An In atom (bonded to 5 O; 3.54 Å from the defect) at interstitial H (charge -1; as H on metal; nearest metals Ga at 1.7 Å, Zn at 1.7 Å, Ga at 2.4 Å, In at 2.9 Å and In at 2.9 Å) in amorphous indium gallium zinc oxide with an atomic ratio of In:Ga:Zn = 3:2:1 was studied in r2SCAN (remark: such values missed their lab check, which had only other elements; a learned potential made the glass; usually not the lowest form at this charge), where its C_Q (e²qQ/h) of ¹¹⁵In equals 267 MHz and its ηQ equals 0.85.

Within rev-vdW-DF2, the reaction H2O2* → OOH* + H* on Ir(111) precovered with 2.5 Me-amd per nm² (1.61 nm² cell, Me-amd: N,N'-dimethylacetamidinate) (remark: not checked against measurements; an adsorbed state may be short-lived) is found to have a ΔE of reaction with adsorbates at infinite separation of -0.12 eV.